crystal & space group & system & method & remark & quadrupole coupling eQVzz/h of ⁶⁷Zn [MHz] & field-gradient asymmetry η \\
\hline
InGaZnO4 & P2/m & vacancy of Ga, Ga and Zn ordered in rows, charge -2, spin 1/2, about Cs symmetry, nucleus: Zn with 4 O at 1.95 to 2.01 Å, 1.97 Å from the atom with the most spin, mean of 2 alike & HSE06 & this charge is never the stable one; a lower, rearranged state exists; the state is in doubt; the sign means little, as η is near 1 & 11.2 & 0.96 \\